DFT results

At the r2SCAN+U level, NaWF6 [C2/m] (element: K) shows an average K intercalation voltage of 3.06 V. According to r2SCAN+U, SrTiF6 [Fm-3m] (element: K) has an average K intercalation voltage of 2.23 V.